First-principles data

| Crystal | Space group | Method | Bulk modulus [GPa] | lab value |
|---|---|---|---|---|
| LiMg6Zn3Be3ScS14 | #6 | r2SCAN | 74 | - |
| Gd12Ga4O23 | #6 | r2SCAN | 135 | - |
| Rb2CoWTe2O12 | #12 | r2SCAN+U | 128 | - |
| LiHg2Cd8MoS12 | #1 | r2SCAN+rVV10 | 55 | - |
| CsMgAlTe3 | #15 | r2SCAN+rVV10 | 24 | - |
| Hf12PbGe4C6Bi | #174 | LDA | 163 | - |
| TaReIr2 | #25 | r2SCAN | 342 | - |
| Co4Ni16OsPt19 | #82 | r2SCAN | 226 | - |
| Nb2TeSe3I4 | #8 | r2SCAN+rVV10 | 22 | - |
| CuRh2Te4 | #12 | r2SCAN+rVV10 | 82 | - |
| Sr4NiGe3Te4O24 | #149 | r2SCAN | 112 | - |
| Li2Zr3N4 | #156 | r2SCAN | 154 | - |
| Sr2La2As3 | #166 | r2SCAN+rVV10 | 30 | - |
| PbCdTeO6 | #5 | r2SCAN | 126 | - |
| rock-salt RbF | #225 | r2SCAN+rVV10 | 33 | bulk modulus = 26.2 GPa (NaCl structure, 298 K, adiabatic) |
| La4Sn3 | #220 | r2SCAN | 48 | - |
| Zr6CN | #163 | r2SCAN | 132 | - |
| Zr3Al2Si | #70 | r2SCAN | 123 | - |
| RaHfO3 | #221 | r2SCAN | 168 | - |
| KScO2 | #166 | r2SCAN+rVV10 | 113 | - |
| Zr3V2MnGe3 | #59 | r2SCAN | 130 | - |
| SrCaTeSe | P4/nmm | r2SCAN+rVV10 | 44 | - |
| Zr6AuBi2 | P-62m | r2SCAN+rVV10 | 117 | - |
| Zn5Ga16Ge3As24 | #3 | r2SCAN | 71 | - |